Computed values

Calculations on the rhodium tin boride Rh3SnB in I4/mcm with r2SCAN yield a PDOS(E_F) of rhodium 4d orbitals per eV per atom of Rh of 0.39, a PDOS(E_F) of tin 5s orbitals per eV per atom of Sn of 0.020, a PDOS(E_F) of tin 5p orbitals per eV per atom of Sn of 0.067 and a PDOS(E_F) of boron 2p orbitals per eV per atom of B of 0.047.

With r2SCAN, we obtain for the La-Ni-Ir compound La4NiIr2 in C2/m a PDOS(E_F) of lanthanum 5d orbitals per eV per atom of La of 0.87, a PDOS(E_F) of lanthanum 4f orbitals per eV per atom of La of 0.079, a PDOS(E_F) of nickel 3d orbitals per eV per atom of Ni of 0.32 and a PDOS(E_F) of iridium 5d orbitals per eV per atom of Ir of 0.19.

Calculations on W10GeSi5 in I422 with r2SCAN yield a PDOS(E_F) of tungsten 5d orbitals per eV per atom of W of 0.63, a PDOS(E_F) of germanium 4s orbitals per eV per atom of Ge of 0.009, a PDOS(E_F) of germanium 4p orbitals per eV per atom of Ge of 0.055 and a PDOS(E_F) of silicon 3p orbitals per eV per atom of Si of 0.066.

Calculations on the cobalt niobium selenide CoNb3Se8 in Pmm2 with r²SCAN+rVV10 yield a PDOS(E_F) of cobalt 3d orbitals per eV per atom of Co of 0.43, a PDOS(E_F) of niobium 4d orbitals per eV per atom of Nb of 1.09 and a PDOS(E_F) of selenium 4p orbitals per eV per atom of Se of 0.16.